{"compound": "Ta2Ti2CN", "space_group": "P3m1, No. 156", "method": "WC", "N(E) within ~0.2 eV of E_F [states/eV per atom]": 0.668}
{"compound": "Hf2ZrTi3N6", "space_group": "C2/m", "method": "PBEsol", "remark": "doubtful: it relaxed to a cell whose proportions differ from the given one's by over 8%", "N(E) within ~0.4 eV of E_F [states/eV per atom]": 0.381, "isotropic shear modulus μ (Hill approximation) [GPa]": 174.9, "Young's modulus (Voigt–Reuss–Hill average) [GPa]": 434.0, "maximum zone-centre phonon frequency ω_max of the modelled cell [cm-1]": 560.5, "alloy formation enthalpy from the R-3m parent compounds HfTiN2 and ZrTiN2 [meV/atom]": -0.279, "ν_VRH": 0.240}
{"compound": "Cu2CdSiSTe2Se", "space_group": "Cm, No. 8", "system": "+1.2% shear strain between [100] and [010]", "method": "DD-r2SCANH", "calculated energy band gap [eV]": 1.3}
{"compound": "Li2ThSnSe4", "space_group": "P2/m, No. 10", "system": "-3% biaxial strain in the (001) plane, other dimensions held", "method": "PBEsol", "calculated minimum direct band gap [eV]": 0.501}
{"compound": "RuCo2NiSi8", "space_group": "P4/mmm", "method": "PBEsol", "K_0 [GPa]": 186}
{"compound": "ordered InBr0.6I0.4", "space_group": "C2/m, No. 12", "method": "HSE06", "calculated energy band gap [eV]": 1.6}
{"compound": "TiW2Ga", "space_group": "P4/mmm", "method": "PBEsol", "E_f [eV atom⁻¹]": -0.1}
{"compound": "Zr2MoIn", "space_group": "P4/mmm, No. 123", "method": "HSE06", "elastic stiffness coefficient c13 [GPa]": 90.69, "elastic stiffness coefficient c33 [GPa]": 157.0, "elastic stiffness coefficient c44 [GPa]": 37.02, "ν_VRH": 0.337, "isotropic aggregate V_P [km s⁻¹]": 4.806, "isotropic aggregate V_S [km s⁻¹]": 2.381}
{"compound": "MgLa2N2", "space_group": "Fmmm, No. 69", "method": "LAK", "calculated energy band gap [eV]": 0.0}
{"compound": "ZrPtZn2", "space_group": "Cmcm, No. 63", "method": "MACE-MPA-0 (machine-learned potential)", "remark": "doubtful: it relaxed to a cell whose proportions differ from the given one's by over 8%", "isotropic shear modulus μ (Hill approximation) [GPa]": 36.23, "Young's modulus (Voigt–Reuss–Hill average) [GPa]": 98.48, "ν_VRH": 0.359, "isotropic aggregate V_P [km s⁻¹]": 4.024, "isotropic aggregate V_S [km s⁻¹]": 1.888, "elastic Debye temperature θ_D [K]": 245.9}
{"compound": "Ca2La2AlGa3Si4", "space_group": "Cm, No. 8", "method": "PET-OMAD-S (machine-learned potential)", "isotropic aggregate V_S [km s⁻¹]": 2.990, "elastic Debye temperature θ_D [K]": 354.2}
{"compound": "CaF2-type cobalt disilicide", "system": "+1% biaxial strain in the (001) plane", "method": "AM05", "ab-plane ρ × λ [10⁻¹⁶ Ω m²]": 9.104, "ρ_0λ along c [10⁻¹⁶ Ω m²]": 9.565, "ΔE vs. the undeformed cell [meV/atom]": 1.824, "mean in-plane stress (negative in compression) [GPa]": 2.387}
{"compound": "Ba2CuO2F", "space_group": "R-3m", "method": "r2SCAN+D3(BJ)-ATM", "min. optical phonon freq. at Γ (imag. as negative) [cm-1]": 51.01, "orientationally averaged electronic relative permittivity ε_r,∞": 3.520, "orientationally averaged refractive index in the long-wavelength limit": 1.876, "extraordinary minus ordinary refractive index": -0.134}
{"compound": "YAgS2", "space_group": "P2/m, No. 10", "method": "r2SCAN+D3(BJ)", "hole effective mass (harmonic mean over directions) [m0]": 0.445}
{"compound": "SrIr2Ge2", "space_group": "Fmmm, No. 69", "method": "r²SCAN", "unit-cell edge length a [angstrom]": 5.935, "unit-cell edge length b [angstrom]": 5.938, "c-axis length [angstrom]": 10.81, "density [g/cc]": 10.77, "avg. NN distance r_NN [angstrom]": 2.626, "mean Sr–neighbor distance (16 nearest neighbors) [angstrom]": 3.356}
{"compound": "AlPS4 (aluminum thiophosphate)", "space_group": "I-4, No. 82", "method": "PBEsol on HSE06 bands + SOC", "μ_h in the basal plane at 300 K [cm² V⁻¹ s⁻¹]": 15.23, "mobility of holes in the c direction at 300 K [cm² V⁻¹ s⁻¹]": 17.96, "average hole drift mobility in the plane of strain at 300 K [cm² V⁻¹ s⁻¹]": 15.23, "p-type carrier mobility at 300 K, perpendicular to the plane of applied strain [cm² V⁻¹ s⁻¹]": 17.96}